According to r²SCAN+rVV10, the reaction CH3* → CH2* + H* (decomposition of an adsorbed fragment; the group's H moves to a surface As atom that is bonded to its site, and its C atom bonds to a surface In atom that is two bonds from its site) at two bonded surface atoms (In-CH3 and As-H) on otherwise clean InAs(110) (1.57 nm² cell) has a Bader charge of the reacting As atom at the transition state of -0.68 e, a Bader charge of the reacting In atom at the transition state of 0.90 e, a Bader charge of the reacting C atom at the transition state of -0.72 e and a Bader charge of the reacting H atom at the transition state of 0.04 e.